Calculated properties

Q: What does r2SCAN+rVV10 give for a-Zn<sub>0.4</sub>In<sub>0.34</sub>Sn<sub>0.26</sub>O<sub>1.43</sub> (remark: a learned potential made the glass)?
A: The constant-volume specific heat (harmonic approximation, 100 K) is 0.182 J g⁻¹ K⁻¹, the constant-volume specific heat (harmonic approximation, 150 K) is 0.263 J g⁻¹ K⁻¹, the constant-volume specific heat (harmonic approximation, 200 K) is 0.325 J g⁻¹ K⁻¹, the constant-volume specific heat (harmonic approximation, 250 K) is 0.370 J g⁻¹ K⁻¹, the constant-volume specific heat (harmonic approximation, 300 K) is 0.402 J g⁻¹ K⁻¹ and the constant-volume specific heat (harmonic approximation, 400 K) is 0.441 J g⁻¹ K⁻¹.

Q: What does r2SCAN+rVV10 give for a-Ge–S (25 at.% Ge and 75 at.% S) (remark: a learned potential made the glass)?
A: The constant-volume specific heat (harmonic approximation, 100 K) is 0.295 J g⁻¹ K⁻¹, the constant-volume specific heat (harmonic approximation, 150 K) is 0.389 J g⁻¹ K⁻¹, the constant-volume specific heat (harmonic approximation, 200 K) is 0.452 J g⁻¹ K⁻¹, the constant-volume specific heat (harmonic approximation, 250 K) is 0.492 J g⁻¹ K⁻¹, the constant-volume specific heat (harmonic approximation, 300 K) is 0.517 J g⁻¹ K⁻¹ and the constant-volume specific heat (harmonic approximation, 400 K) is 0.547 J g⁻¹ K⁻¹.

Q: What does r2SCAN+rVV10 give for a-Ag<sub>0.25</sub>Te<sub>0.66</sub>Se<sub>0.09</sub> (remark: a learned potential made the glass)?
A: The constant-volume specific heat (harmonic approximation, 500 K) is 0.209 J g⁻¹ K⁻¹ and the constant-volume specific heat (harmonic approximation, 600 K) is 0.210 J g⁻¹ K⁻¹.

Q: What does r2SCAN+rVV10 give for amorphous As11Ge5Se84 (remark: a learned potential made the glass)?
A: The constant-volume specific heat (harmonic approximation, 100 K) is 0.227 J g⁻¹ K⁻¹, the constant-volume specific heat (harmonic approximation, 150 K) is 0.267 J g⁻¹ K⁻¹, the constant-volume specific heat (harmonic approximation, 200 K) is 0.287 J g⁻¹ K⁻¹, the constant-volume specific heat (harmonic approximation, 250 K) is 0.297 J g⁻¹ K⁻¹, the constant-volume specific heat (harmonic approximation, 300 K) is 0.304 J g⁻¹ K⁻¹ and the constant-volume specific heat (harmonic approximation, 400 K) is 0.310 J g⁻¹ K⁻¹.

Q: What does r2SCAN+rVV10 give for a-Sb<sub>0.54</sub>Se<sub>0.46</sub> (remark: a learned potential made the glass)?
A: The constant-volume specific heat (harmonic approximation, 500 K) is 0.242 J g⁻¹ K⁻¹ and the constant-volume specific heat (harmonic approximation, 600 K) is 0.242 J g⁻¹ K⁻¹.

Task: estimate the r2SCAN+rVV10 result for a-Ge<sub>0.25</sub>Si<sub>0.07</sub>Sb<sub>0.2</sub>Te<sub>0.48</sub> (remark: a learned potential made the glass).
Answer: constant-volume specific heat (harmonic approximation, 500 K) 0.233 J g⁻¹ K⁻¹ and constant-volume specific heat (harmonic approximation, 600 K) 0.234 J g⁻¹ K⁻¹

Q: What does r2SCAN+rVV10 give for a-La<sub>0.59</sub>Nb<sub>0.41</sub>O<sub>1.91</sub> (remark: a learned potential made the glass)?
A: The constant-volume specific heat (harmonic approximation, 100 K) is 0.182 J g⁻¹ K⁻¹, the constant-volume specific heat (harmonic approximation, 150 K) is 0.259 J g⁻¹ K⁻¹, the constant-volume specific heat (harmonic approximation, 200 K) is 0.314 J g⁻¹ K⁻¹, the constant-volume specific heat (harmonic approximation, 250 K) is 0.354 J g⁻¹ K⁻¹, the constant-volume specific heat (harmonic approximation, 300 K) is 0.382 J g⁻¹ K⁻¹ and the constant-volume specific heat (harmonic approximation, 400 K) is 0.418 J g⁻¹ K⁻¹.

Task: estimate the r2SCAN+rVV10 result for a-Si–C (85 at.% Si and 15 at.% C, 2.364 g/cm3) (remark: a learned potential made the glass).
Answer: constant-volume specific heat (harmonic approximation, 100 K) 0.270 J g⁻¹ K⁻¹, constant-volume specific heat (harmonic approximation, 150 K) 0.443 J g⁻¹ K⁻¹, constant-volume specific heat (harmonic approximation, 200 K) 0.575 J g⁻¹ K⁻¹, constant-volume specific heat (harmonic approximation, 250 K) 0.670 J g⁻¹ K⁻¹, constant-volume specific heat (harmonic approximation, 300 K) 0.738 J g⁻¹ K⁻¹ and constant-volume specific heat (harmonic approximation, 400 K) 0.822 J g⁻¹ K⁻¹

Q: What does r2SCAN+rVV10 give for a-Zr<sub>0.37</sub>Al<sub>0.34</sub>Ta<sub>0.29</sub>O<sub>1.975</sub> (remark: a learned potential made the glass)?
A: The constant-volume specific heat (harmonic approximation, 500 K) is 0.507 J g⁻¹ K⁻¹ and the constant-volume specific heat (harmonic approximation, 600 K) is 0.528 J g⁻¹ K⁻¹.

Q: What does r2SCAN+rVV10 give for a-SiO<sub>x</sub>N<sub>y</sub> (O:N = 58:42) (remark: a learned potential made the glass; the cells have voids)?
A: The constant-volume specific heat (harmonic approximation, 500 K) is 0.963 J g⁻¹ K⁻¹ and the constant-volume specific heat (harmonic approximation, 600 K) is 1.03 J g⁻¹ K⁻¹.

Task: estimate the r2SCAN+rVV10 result for a-Ge<sub>0.08</sub>Sb<sub>0.08</sub>Te<sub>0.84</sub> (remark: a learned potential made the glass).
Answer: constant-volume specific heat (harmonic approximation, 100 K) 0.171 J g⁻¹ K⁻¹, constant-volume specific heat (harmonic approximation, 150 K) 0.187 J g⁻¹ K⁻¹, constant-volume specific heat (harmonic approximation, 200 K) 0.194 J g⁻¹ K⁻¹, constant-volume specific heat (harmonic approximation, 250 K) 0.197 J g⁻¹ K⁻¹, constant-volume specific heat (harmonic approximation, 300 K) 0.199 J g⁻¹ K⁻¹ and constant-volume specific heat (harmonic approximation, 400 K) 0.201 J g⁻¹ K⁻¹

Task: estimate the r2SCAN+rVV10 result for amorphous B57N38H5 at 3.420 g/cm³ (remark: a learned potential made the glass; the glass is under strong stress).
Answer: constant-volume specific heat (harmonic approximation, 500 K) 1.31 J g⁻¹ K⁻¹ and constant-volume specific heat (harmonic approximation, 600 K) 1.50 J g⁻¹ K⁻¹

Q: What does r2SCAN+rVV10 give for amorphous Ge28Si17Te29Se26 (remark: a learned potential made the glass)?
A: The constant-volume specific heat (harmonic approximation, 500 K) is 0.294 J g⁻¹ K⁻¹ and the constant-volume specific heat (harmonic approximation, 600 K) is 0.296 J g⁻¹ K⁻¹.

Task: estimate the r2SCAN+rVV10 result for a-Zn<sub>0.78</sub>In<sub>0.22</sub>O<sub>1.11</sub> (remark: a learned potential made the glass).
Answer: constant-volume specific heat (harmonic approximation, 500 K) 0.515 J g⁻¹ K⁻¹ and constant-volume specific heat (harmonic approximation, 600 K) 0.528 J g⁻¹ K⁻¹

Q: What does r2SCAN+rVV10 give for a-Hf<sub>0.68</sub>Nb<sub>0.17</sub>Si<sub>0.15</sub>O<sub>2.085</sub> (remark: a learned potential made the glass)?
A: The constant-volume specific heat (harmonic approximation, 500 K) is 0.385 J g⁻¹ K⁻¹ and the constant-volume specific heat (harmonic approximation, 600 K) is 0.400 J g⁻¹ K⁻¹.

Task: estimate the r2SCAN result for amorphous Co<sub>0.66</sub>Fe<sub>0.22</sub>B<sub>0.12</sub> alloy (remark: a learned potential made the glass).
Answer: constant-volume specific heat (harmonic approximation, 100 K) 0.234 J g⁻¹ K⁻¹, constant-volume specific heat (harmonic approximation, 150 K) 0.323 J g⁻¹ K⁻¹, constant-volume specific heat (harmonic approximation, 200 K) 0.373 J g⁻¹ K⁻¹, constant-volume specific heat (harmonic approximation, 250 K) 0.402 J g⁻¹ K⁻¹, constant-volume specific heat (harmonic approximation, 300 K) 0.421 J g⁻¹ K⁻¹ and constant-volume specific heat (harmonic approximation, 400 K) 0.443 J g⁻¹ K⁻¹

Task: estimate the r2SCAN+rVV10 result for a-Hf<sub>0.5</sub>Mg<sub>0.5</sub>O<sub>1.5</sub> (remark: a learned potential made the glass).
Answer: constant-volume specific heat (harmonic approximation, 100 K) 0.142 J g⁻¹ K⁻¹, constant-volume specific heat (harmonic approximation, 150 K) 0.224 J g⁻¹ K⁻¹, constant-volume specific heat (harmonic approximation, 200 K) 0.289 J g⁻¹ K⁻¹, constant-volume specific heat (harmonic approximation, 250 K) 0.338 J g⁻¹ K⁻¹, constant-volume specific heat (harmonic approximation, 300 K) 0.374 J g⁻¹ K⁻¹ and constant-volume specific heat (harmonic approximation, 400 K) 0.418 J g⁻¹ K⁻¹

Q: What does r2SCAN+rVV10 give for a-Si<sub>0.64</sub>B<sub>0.3</sub>Ge<sub>0.06</sub>O<sub>1.85</sub> (remark: a learned potential made the glass; the cells have voids)?
A: The constant-volume specific heat (harmonic approximation, 100 K) is 0.275 J g⁻¹ K⁻¹, the constant-volume specific heat (harmonic approximation, 150 K) is 0.418 J g⁻¹ K⁻¹, the constant-volume specific heat (harmonic approximation, 200 K) is 0.541 J g⁻¹ K⁻¹, the constant-volume specific heat (harmonic approximation, 250 K) is 0.647 J g⁻¹ K⁻¹, the constant-volume specific heat (harmonic approximation, 300 K) is 0.738 J g⁻¹ K⁻¹ and the constant-volume specific heat (harmonic approximation, 400 K) is 0.881 J g⁻¹ K⁻¹.

Q: What does r2SCAN+rVV10 give for a-Si<sub>0.58</sub>Al<sub>0.16</sub>Ti<sub>0.15</sub>B<sub>0.11</sub>O<sub>1.865</sub> (remark: a learned potential made the glass; the cells have voids)?
A: The constant-volume specific heat (harmonic approximation, 500 K) is 0.962 J g⁻¹ K⁻¹ and the constant-volume specific heat (harmonic approximation, 600 K) is 1.02 J g⁻¹ K⁻¹.

Task: estimate the r2SCAN+rVV10 result for a-Ta<sub>0.59</sub>Ba<sub>0.23</sub>Si<sub>0.18</sub>O<sub>2.065</sub> (remark: a learned potential made the glass).
Answer: constant-volume specific heat (harmonic approximation, 500 K) 0.376 J g⁻¹ K⁻¹ and constant-volume specific heat (harmonic approximation, 600 K) 0.391 J g⁻¹ K⁻¹

Task: estimate the r2SCAN+rVV10 result for amorphous Ge28Si24As8Se40 (remark: a learned potential made the glass).
Answer: constant-volume specific heat (harmonic approximation, 500 K) 0.372 J g⁻¹ K⁻¹ and constant-volume specific heat (harmonic approximation, 600 K) 0.376 J g⁻¹ K⁻¹

Task: estimate the r2SCAN+rVV10 result for amorphous Ta78Si22 oxide (remark: a learned potential made the glass).
Answer: constant-volume specific heat (harmonic approximation, 500 K) 0.391 J g⁻¹ K⁻¹ and constant-volume specific heat (harmonic approximation, 600 K) 0.408 J g⁻¹ K⁻¹

Q: What does r2SCAN give for amorphous Co<sub>0.62</sub>Fe<sub>0.19</sub>Si<sub>0.05</sub>B<sub>0.14</sub> alloy (remark: a learned potential made the glass)?
A: The constant-volume specific heat (harmonic approximation, 100 K) is 0.232 J g⁻¹ K⁻¹, the constant-volume specific heat (harmonic approximation, 150 K) is 0.327 J g⁻¹ K⁻¹, the constant-volume specific heat (harmonic approximation, 200 K) is 0.382 J g⁻¹ K⁻¹, the constant-volume specific heat (harmonic approximation, 250 K) is 0.415 J g⁻¹ K⁻¹, the constant-volume specific heat (harmonic approximation, 300 K) is 0.437 J g⁻¹ K⁻¹ and the constant-volume specific heat (harmonic approximation, 400 K) is 0.461 J g⁻¹ K⁻¹.

Q: What does r2SCAN give for amorphous Ca68Ti20La12 (remark: a learned potential made the glass; the alloy has partly unmixed; some cells are partly ordered)?
A: The constant-volume specific heat (harmonic approximation, 100 K) is 0.358 J g⁻¹ K⁻¹, the constant-volume specific heat (harmonic approximation, 150 K) is 0.410 J g⁻¹ K⁻¹, the constant-volume specific heat (harmonic approximation, 200 K) is 0.432 J g⁻¹ K⁻¹, the constant-volume specific heat (harmonic approximation, 250 K) is 0.444 J g⁻¹ K⁻¹, the constant-volume specific heat (harmonic approximation, 300 K) is 0.450 J g⁻¹ K⁻¹ and the constant-volume specific heat (harmonic approximation, 400 K) is 0.457 J g⁻¹ K⁻¹.